Calculated properties

crystal & symmetry & system & functional & remark & conduction band minimum below the vacuum level [eV] \\
\hline
MgBrAt & C2/m & sheet, 1 layer & HSEsol & - & 2.5 \\
Sn4GeTe5 & I4 & (100) surface, 9.8 Å film & r²SCAN & - & 3.6 \\
(010) ordered Cd$_{0.8}$Zn$_{0.2}$Se$_{0.4}$Te$_{0.6}$ surface & Imm2 & 4.4 Å film & PBEsol & - & 3.7 \\
(100) BeCN$_{2}$ surface & I$\bar{4}$m2 & 8.9 Å film & LDA & - & 2.3 \\
(010) BiPbFr surface & Imm2 & 10.8 Å film & r²SCAN & - & 2.9 \\
Sc2GeTe & P63/mmc & (11-20) surface, 4.0 Å film & HSE06 & doubtful: this k-mesh is coarse for a metal & 4.2 \\
(11$\bar{2}$0) ordered Ba$_{0.5}$Ca$_{0.5}$S surface & P6$_{3}$/mmc & 10.4 Å film & r²SCAN & - & 1.5 \\
ZrPt2Se4Te2 & Cm & sheet, 1 layer & optB88-vdW & doubtful & 4.8 \\
(010) Si surface & P2$_{1}$/m & 3.8 Å film, hydrogen-capped & N12-SX & - & 2.2 \\
Bi2In2Sb2Te9 & C2/m & sheet, 2 layers & r2SCAN+D3(BJ) & - & 4.8 \\
(010) Cd$_{3}$S$_{2}$Se surface & Cc & 10.9 Å film & TM & - & 4.4 \\
InRhF6 & C2/m & sheet, 2 layers & r2SCAN-L & - & 5.4 \\
Bi2PoSe2 & R3m & sheet, 1 layer & r2SCAN+rVV10 & doubtful & 5.1 \\
Ba2CaS3 & Immm & (100) surface, 8.6 Å film & SCAN & - & 1.6 \\
(11$\bar{2}$0) Zn$_{2}$SrF$_{6}$ surface & P$\bar{3}$1m & 10.6 Å film & optB88-vdW & - & 3.8 \\
Sn2GeSi & I-42d & (110) surface, 8.6 Å film, hydrogen-capped & PBEsol & - & 3.6 \\
(100) ordered PbSe$_{0.8}$Te$_{0.2}$ surface & Immm & 8.7 Å film & LDA & - & 4.0 \\
(11$\bar{2}$0) InCdPS surface & R3m & 8.3 Å film & AM05 & - & 3.9 \\
(100) CaC2-type BaO$_{2}$ surface & - & 3.8 Å film & r²SCAN & - & 1.1 \\
(100) GaIn$_{5}$As$_{2}$Sb$_{4}$ surface & C2 & 20.1 Å film & HSE06 & - & 4.3 \\
Mn$_{2}$CdBr$_{6}$ & - & V$_{Cd}$[0] center in a sheet, 36-atom cell & HSEsol & - & 6.9 \\
(11$\bar{2}$0) ordered Ca$_{2}$NBr$_{0.5}$I$_{0.5}$ surface & R$\bar{3}$m & 7.4 Å film & r2SCAN+rVV10+SOC & - & 1.8 \\
(11$\bar{2}$0) PbCuF$_{6}$ surface & R$\bar{3}$ & 10.8 Å film & PBEsol & - & 8.1 \\
(010) wurtzite-stannite CdCu$_{2}$GeSe$_{4}$ surface & - & 13.7 Å film & HSE06 & - & 4.5 \\